[DFT-HSE06] Al2BiSb(001) (I-42d), outermost layer a half layer of Al, subsurface BiSb, from the bulk band edges: electron affinity (EA) = 3.7 eV
[DFT-HSE06] CaY2O4(100) (Fd-3m), outermost layer a half layer of Ca, subsurface 2 O, from the bulk band edges: electron affinity (EA) = 0.2 eV
[DFT-HSE06] Ba3Cu3Sc4O12 (I4/mcm), (100) surface, ending in 2 O over Ba, from the bulk band edges: electron affinity (EA) = 2.6 eV
[DFT-HSE06] BaBi2O6(10-11) (P-31m), outermost layer O, subsurface O and Bi, from the bulk band edges: electron affinity (EA) = 5.4 eV
[r2SCAN+U] CoSb2O4(100) (P4_2/m), outermost layer SbO2 (out of Sb2O2), subsurface Sb, O, O, 2 Co, O, O, Sb, SbO2, Sb2O2 and O, from the bulk band edges: electron affinity (EA) = 4.1 eV
[DFT-HSE06] CuGaTeS(11-1) (Cc), outermost layer Te, subsurface Ga, from the bulk band edges: electron affinity (EA) = 3.7 eV
[DFT-r2SCAN] Y6MoO12(0001) (R-3), outermost layer 3 O, subsurface 3 O and 3 Y, from the bulk band edges: electron affinity (EA) = 3.6 eV
[DFT-HSE06] Ca2VO3(10-10) (P-3m1), outermost layer CaO, subsurface VO, from the bulk band edges: electron affinity (EA) = 0.9 eV
[r2SCAN+U] CaMo2O4(311) (Fd-3m), outermost layer 2 O (out of 3 O), subsurface O, from the bulk band edges: electron affinity (EA) = 1.2 eV
[DFT-r2SCAN] MgCdO2(01-12) (R-3m), outermost layer O, subsurface MgCd, from the bulk band edges: electron affinity (EA) = 5.7 eV
[DFT-r2SCAN] andalusite (Al2SiO5), (010) slab, outermost layer AlO2 (out of AlO4), subsurface a half layer of Si, 2 O (out of AlO4) and O, from the bulk band edges: electron affinity (EA) = 1.7 eV
[DFT-HSE06] GeB3 (Imma), (110) surface, ending in B over 2 B, from the bulk band edges: electron affinity (EA) = 2.8 eV
[DFT-HSE06] CaZn3(CO3)4(11-23) (R32), outermost layer O, subsurface 2 O, O and Ca, from the bulk band edges: electron affinity (EA) = 1.7 eV
[DFT-HSE06] SrMg2P2(10-12) (P-3m1), outermost layer P, subsurface Mg, from the bulk band edges: electron affinity (EA) = 2.7 eV
[DFT-r2SCAN] Zn4P6ON12(100) (I-43m), outermost layer a half layer of P, subsurface 2 Zn, from the bulk band edges: electron affinity (EA) = 3.2 eV
[DFT-HSE06] Sc2Se2S (C2/m), (131) surface, ending in S over Sc4Se4, from the bulk band edges: electron affinity (EA) = 4.2 eV
[DFT-r2SCAN] Na2OsO4 (P-62m), (10-10) surface, ending in O over O and NaOs, from the bulk band edges: electron affinity (EA) = 4.9 eV
[r2SCAN+rVV10] silver nitrite (AgNO2) (Imm2), (100) slab, outermost layer AgNO2, subsurface AgNO2, from the bulk band edges: electron affinity (EA) = 4.4 eV
[DFT-r2SCAN] CdSiN2(100) (Pna2_1), outermost layer N, subsurface CdSi, from the bulk band edges: electron affinity (EA) = 3.5 eV
[DFT-r2SCAN] Ca3SnS4(110) (P4/mmm), outermost layer Ca3SnS4, subsurface Ca3SnS4, from the bulk band edges: electron affinity (EA) = 2.6 eV
[DFT-r2SCAN] mercury tungstate (HgWO4) (C2/c), (111) slab, outermost layer O, subsurface O and O, from the bulk band edges: electron affinity (EA) = 4.9 eV
[r2SCAN+rVV10] GeAsSe (C2/m), (100) surface, ending in Se over As, from the bulk band edges: electron affinity (EA) = 4.3 eV
[DFT-HSE06] Bi6SnTe10 (R-3m), (0001) surface, ending in Te over Bi, Te, Bi, Te, Te, Bi, Te and Sn, from the bulk band edges: electron affinity (EA) = 4.4 eV
[DFT-HSE06] potassium pyrophosphate (K4P2O7) (P6_3/mmc), (10-10) slab, outermost layer 2 K (out of K2P2O), subsurface 2 O, P2O (out of K2P2O) and 4 O, from the bulk band edges: electron affinity (EA) = 0.4 eV
[DFT-HSE06] Cu2CdSiSe4 (Pmn21), (010) surface, ending in 2 Se over 2 Cu, from the bulk band edges: electron affinity (EA) = 4.0 eV
[r2SCAN+U] manganese(II) metaphosphate (MnP2O6) (C2/c), (11-1) slab, outermost layer O, subsurface Mn (out of MnO), O (out of PO), PO2, O, O, P2O (out of P2O2) and O, from the bulk band edges: electron affinity (EA) = 3.2 eV
[DFT-r2SCAN] Ag3(NO3)2(N3) (Cmc21), (100) surface, ending in O over Ag, from the bulk band edges: electron affinity (EA) = 3.9 eV
[DFT-HSE06] thortveitite (scandium disilicate) (C2/m), (111) slab, outermost layer O, subsurface ScO, from the bulk band edges: electron affinity (EA) = 1.7 eV
[DFT-HSE06] AuAsO4(11-1) (C2/c), outermost layer O (out of AsO2), subsurface AsO (out of AsO2) and O, from the bulk band edges: electron affinity (EA) = 5.2 eV
[DFT-HSE06] Y3AlO6(11-20) (R-3), outermost layer a half layer of O, subsurface O and 2 Y, from the bulk band edges: electron affinity (EA) = -0.1 eV
[DFT-HSE06] trirutile Cr2TeO6(001), outermost layer a half layer of TeO2, subsurface CrO2, from the bulk band edges: electron affinity (EA) = 3.7 eV
[DFT-r2SCAN] Zn2SeS(01-12) (P3m1), outermost layer a half layer of Zn, subsurface S, from the bulk band edges: electron affinity (EA) = 3.9 eV